Calculated properties

Formula & Space group & System & Method & Remark & Result \\
\hline
Ti2AlSn & P4/mmm & neutral Xe interstitial, 32-atom cell & r²SCAN+rVV10 & - & density of states within about 0.4 eV of the Fermi energy 0.685 states/eV per atom \\
NiZn6 & Cmcm & - & GAM & - & density of states within about 0.4 eV of the Fermi energy 0.267 states/eV per atom \\
(010)-oriented Ag1 Co1 F4 surface & Cmmm & d_slab = 3.6 Å & DFT-PBEsol & not the ground state & net magnetization 0.6 μB per atom \\
TiVO4 & I41md & - & DFT-HSE06 & doubtful: it includes the strain energy of another functional's geometry & E_form -2.9 eV per atom \\
Al2 Ba3 Bi4 & C2/m & - & SevenNet-l3i5 (machine-learned potential) & - & E_form -0.6 eV per atom \\
ScGeSe3 & Cmc21 & sheet, 1 layer & DFT-HSE06 & doubtful: it includes the strain energy of another functional's geometry & E_form -1.0 eV per atom \\
(110)-oriented Ba4 Br5 Sb1 surface & C2/m & d_slab = 19.0 Å & DFT-PBEsol & - & EA 2.5 eV \\
CuC4N2H4Cl2 & C2/m & 2D slab, 2-layer & rVV10 & - & directionally averaged hole effective mass (harmonic mean) 1.692 m₀; largest atomic spin magnetic moment 0.543 μB \\